Simulation summary

We ran LAK on r2SCAN geometries on a Zn atom (bonded to 4 O; 3.46 Å from the defect) at an O vacancy holding one H (charge -1; as H on metal; the missing O was bonded to 2 In, 1 Ga and 1 Zn; nearest metals In at 2.1 Å, Ga at 2.1 Å, Zn at 2.2 Å, In at 2.3 Å and Zn at 3.3 Å) in amorphous InGaZnO4 (remark: such values missed their lab check; a learned potential made the glass; it may ionize in a larger cell; metals trap two of the electrons, and in HSE06 such forms are almost never as stable as charge +1) and found that its ⁶⁷Zn quadrupole coupling C_Q (eQV_zz/h) is 20.2 MHz. We ran HSE06 on r2SCAN geometries on a Zn atom (bonded to 4 O; 3.41 Å from the defect) at an O vacancy holding two H (charge +2; as one H on metal and a hydroxyl; the missing O was bonded to 1 In and 3 Zn; nearest metals Zn at 1.9 Å, Zn at 1.9 Å, In at 2.4 Å, Zn at 2.5 Å and Zn at 3.0 Å) in amorphous In-Zn oxide (In:Zn = 1:3) (remark: such values missed their lab check; a learned potential made the glass) and found that its ⁶⁷Zn quadrupole coupling C_Q (eQV_zz/h) is -12.1 MHz.